First-principles data

r2SCAN meta-GGA predicts that V_O near the a-ZrO$_{2}$/a-Al$_{2}$O$_{3}$ interface (layer: amorphous Al$_{2}$O$_{3}$, distance from interface 2: 0.3 Å, bonded atoms: 1 Al + 2 Zr) (remark: one site in one model; shallow levels aren't counted; the defect moves or rebonds away from this site; a lower structure may be missing) has a stable charge state at the a-ZrO$_{2}$ VBM of 2 e and a charge state of lowest formation energy at the conduction band minimum of amorphous ZrO$_{2}$ of 0.00 e.